Task: estimate the result of a mean-field microkinetic model on optB88-vdW//rev-vdW-DF2 (worse than guessing on published processes) for thermal ALD of Ir on Ir(211) using CpIr(C2H4)2 and O2 (doses: 10 Pa for 2 s then 100 Pa for 10 s, with 5 s purges) (remark: this model missed its lab check; every site acts as a step edge in the model; the precursor already loosens a ligand as it lands; the model has no sink for the precursor's carbon, so any that stays limits growth; crowding rests on a rough rule; self-limited growth).
Answer: net Ir growth per cycle at 300 °C 18 atoms/nm²